Calculated properties

- CuAu-ordered GaAlAs2 (P-4m2), Ag on Al's site, an ordered alloy: HSE06 minimum Ag–As interatomic distance in charge state +1 2.56 Å, displacement of Ag from the lattice site in charge state +1 0.03 Å, minimum Ag–As interatomic distance in charge state -2 2.52 Å, displacement of Ag from the lattice site in charge state -2 0.02 Å